First-principles data

Compound	Symmetry	System	Theory	Result
HfSiCSn	P3m1, No. 156	-	r2SCAN	mean density of states in a window of roughly ±0.2 eV centred on EF 0.533 states/eV per atom; avg. Fermi velocity vF 2.941 10⁵ m/s
Cu2Te2S	C2/m, No. 12	(001) biaxial strain, ε = -3%	PBEsol	mean density of states in a window of roughly ±0.2 eV centred on EF 0.521 states/eV per atom; total energy per atom referenced to zero strain 5.008 meV atom⁻¹; mean in-plane normal stress in the tension-positive convention -0.942 GPa